Calculated properties

Within PBEsol on rescaled r2SCAN geometries, an interstitial F atom (F$_{\mathrm{i}}$) in tetragonal WSi$_{2}$ [I4/mmm] (another low-energy site, F with 1 Si and 2 W neighbors, 1.04 Å from the nearest ideal Si lattice position) (remark: not checked against measurements) is found to have an energy above the r2SCAN ground-state configuration (F coordinated by 1 Si and 1 W, ZPE not included) of -0.04 eV.
An interstitial I atom (I$_{\mathrm{i}}$) in orthorhombic TiSi [Pnma] (another low-energy configuration, substitutional I on the Si sublattice with the ejected Si left off-lattice, I with 7 Ti and 4 Si neighbors and 0.10 Å from the closest Si site of the perfect crystal) was studied in r2SCAN+rVV10 on rescaled r2SCAN geometries (remark: not checked against measurements; the lowest interstitial has a host atom off its site, which may take a high barrier to reach; the small cell strains the interstitial, raising its energy), where its relative energy E$_{rel}$ with respect to the site most favoured by r2SCAN (I with 7 Ti and 4 Si neighbours, host Si pushed off its lattice site, no zero-point correction) equals 0.14 eV.
An interstitial He atom (He$_{\mathrm{i}}$) in tetragonal Al$_{3}$Ru$_{2}$ [I4/mmm] (another low-energy site, He with 1 Al and 1 Ru neighbors, 1.14 Å from the nearest ideal Al lattice position) was studied in PBEsol on rescaled r2SCAN geometries (remark: not checked against measurements), where its E − E$_{ref}$ (no ZPE, ref. = most stable site in r2SCAN, with He adjacent to 2 Ru) equals 0.16 eV.
An interstitial O atom (O$_{\mathrm{i}}$) in cubic CoSi$_{2}$ [Fm-3m] (non-ground-state low-energy site, O with CN 2 (Si), host Co off-site, d = 1.08 Å from nearest ideal Co site) was studied in r2SCAN (remark: not checked against measurements), where its energy relative to r2SCAN's most stable site (O next to 2 Si, host Co displaced off the lattice sites), without zero-point energy equals 0.11 eV.
Within PBEsol on rescaled r2SCAN geometries, interstitial H in NiSi2 [Fm-3m] (another low site, H next to 1 Ni, 1.57 Å from the nearest ideal Ni site) (remark: not checked against measurements) is found to have an energy above the r2SCAN ground-state configuration (H coordinated by 8 Si and 6 Ni, ZPE not included) of 0.25 eV.
Within RPBE on rescaled r2SCAN geometries, interstitial S in TiAlN2 [I41/amd] (another low site, S takes a site of N and pushes that atom out, S next to 3 Al and 3 Ti and 3 N, host N displaced off the lattice sites, 0.07 Å from the nearest ideal N site) (remark: not checked against measurements; the small cell strains the interstitial, raising its energy) is found to have an energy relative to r2SCAN's most stable site (S next to 3 Al, 3 Ti and 2 N, host N displaced off the lattice sites), without zero-point energy of 0.10 eV.
Within RPBE on rescaled r2SCAN geometries, an interstitial C atom (C$_{\mathrm{i}}$) in cubic HfN [Fm-3m] (another low-energy site, C kicks out an N and takes its site, C next to 1 N, host N displaced off lattice sites, 0.01 Å from the nearest ideal N site) (remark: not checked against measurements) is found to have a relative energy E$_{rel}$ with respect to the site most favoured by r2SCAN (C with 6 Hf and 1 N neighbours, host N pushed off its lattice site, no zero-point correction) of 0.03 eV.